Calculated properties

AlCl3 adsorbed on α-quartz SiO2(0001) with 9.7 F per nm², coverage 0.70 per nm², intact
functional: CCSD(T)-corrected RPA+rSE//r2SCAN+rVV10
remark: not checked against measurements; counts from the monomer, though the vapour can be largely dimers
adsorbate binding energy E_b (more negative = stronger binding): -0.60 eV

GaEt3 adsorbed on Si(100)-(2×1), with one F on each dimer atom, intact molecule, surface coverage 0.85 nm^-2
functional: ωB97M-V//r2SCAN+rVV10
remark: not checked against measurements; at best metastable, as a reacted form is lower in r2SCAN+rVV10
adsorbate binding energy E_b (more negative = stronger binding): -0.65 eV